Calculated properties

Crystal	System	Method	Remark	CBM weight on P [%]	CBM spin splitting (minority − majority) [eV]
2H-MoSe2 (space group P63/mmc) with P replacing 1.56% of the Se atoms (5.0×10²⁰ cm⁻³)	layered bulk, neutral dopants in a periodic supercell, undoped r2SCAN+rVV10 lattice parameters, without SOC	LAK on r2SCAN+rVV10 geometries	not checked against measurements	0.2	0.002